DFT results

slab model of the orthorhombic Pca21 Hf$_{0.5}$Zr$_{0.5}$O$_{2}$ (011) surface (free-standing, 8 cation layers), polar axis c, Hf and Zr in alternate planes, with 4 H2O taken up on each face per 37 Å² cell | r2SCAN+rVV10 (remark: not checked against measurements) | mean bond length of OH bound to 3 cations (at the polarization's positive face): 2.26 Å | mean Bader charge of OH bound to 3 cations (at the polarization's positive face): -0.69 e | mean Bader charge of H2O bound to no cations (at the polarization's positive face): -0.01 e | mean bond length of H2O bound to 1 cation (at the polarization's positive face): 2.29 Å | mean Bader charge of H2O bound to 1 cation (at the polarization's positive face): 0.00 e